Simulation summary

DFT-PBEsol gives Ga$_{2}$GeSiO$_{7}$ [No. 8] (on the lattice of In2GeSiO7) a calculated E$_{g}$ (direct) of 1.241 eV. HSE06@PBE predicts that Ca$_{2}$GaTaO$_{6}$ [No. 87] has a calculated E$_{g}$ (direct) of 6.194 eV. DFT (LDA) gives ZnSnO$_{2}$ [No. 74] (at 6 GPa) a calculated E$_{g}$ (direct) of 1.286 eV. In the lab, PbSe (Fm-3m) shows a smallest direct gap of 0.29 eV (rocksalt, 300 K). GW (G0W0@PBE) predicts that rock-salt PbSe [Fm-3m] (started as R3m) has a calculated E$_{g}$ (direct) of 0.668 eV.